Si adatom on Al/Sc-terminated Al3Sc(111) was studied in r2SCAN+rVV10//rev-vdW-DF2 (remark: the same calculation in rev-vdW-DF2 missed its lab check), where its formation energy (against SiH4(g) and H2(g)) equals -0.48 eV. The adsorbed product of the step O-HfCl3* + tBuOH → O-HfCl2(OtBu)* + HCl (earlier: HfCl4 binds at O-H and loses Cl as HCl) on α-cristobalite SiO2(101) with 4.9 single silanols per nm² (coverage 0.61 per nm²) was studied in r2SCAN on r2SCAN+rVV10 geometries (remark: the product may have lower forms), where its shift of the vacuum level by the adsorbate (relative to the adsorbate-free surface) equals 0.08 eV. Within RPBE on r2SCAN geometries, Mo substituting for Ru at the (111) coherent twin boundary in Ru (space group Fm-3m) (remark: not checked against measurements; the reference site may not be converged) is found to have a segregation energy (on the site nearest the fault plane, negative if bound) of -0.068 eV. An O atom (bonded to 2 Ga and 1 Zn; 2.00 Å from the defect) at an O vacancy (charge +2; the missing O was bonded to 2 Ga and 1 Zn; nearest metals Ga at 1.6 Å, Zn at 1.9 Å, Zn at 2.5 Å, Ga at 2.8 Å and Zn at 3.1 Å) in amorphous InGaZnO4 (a-InGaZnO4) was studied in LAK on r2SCAN geometries (remark: such values missed their lab check; a learned potential made the glass; includes a lasting rearrangement of the glass), where its quadrupole coupling C_Q of ¹⁷O equals 4.80 MHz.